Calculated properties

Ti₂N [No. 136], Heᵢ diffusion, at the highest-energy transition state for diffusion along [001], He coordinated by 4 Ti and 1 N; r2SCAN; ħω of He (softer of two modes perpendicular to the path, fixed host): 44 meV; higher He vibrational frequency ħω normal to the jump path in a rigid host lattice: 71 meV
WN [Pm-3m], He migration by the interstitial mechanism, at the highest saddle for diffusion in three dimensions, He next to 6 N, host N displaced off the lattice sites; r2SCAN; smallest ħω of the three localized He modes in a rigid host lattice: 47 meV; second-lowest of the three local vibrational mode energies of He (host atoms fixed): 84 meV; highest vibrational mode energy ħω of He (host atoms fixed): 86 meV